Calculated properties

Q: What does PET-OMat-S (machine-learned potential) give for CsGeClI2 [Pmmm]?
A: The lowest zone-center optical phonon frequency (negative if imaginary) is -179.8 cm⁻¹.

Q: What does GGA-PBE give for Mn₂AlB₂ MAB phase [Cmmm] (uniaxially strained by -1.2% along [100])?
A: The longest B–X distance (X = first-shell neighbor) is 1.739 Å and the mean lateral strain ε_lat is 0.437 %.

Q: What does GGA-PBEsol give for TiCoGe [P6̄2m]?
A: The density of electronic states g(E) within roughly 0.2 eV on either side of the Fermi level is 0.812 states/eV per atom, the degree of spin polarisation around EF is 5.88 % and the maximum site-projected spin moment is 0.130 μ_B.

Q: What does GGA-PBE give for zinc-blende SiGe (at a pressure of 2 GPa)?
A: The V/N is 21.5 Å³ per atom.